Benchmark for Nd2AlNO3 (I4mm)

Lattice constant a: measured: 3.704 Å (tetragonal) | calculated: PBEsol 3.676 Å